- SrPtAs2O5 [P21/c]: DFT-r2SCAN volume 15.8 Å³ per atom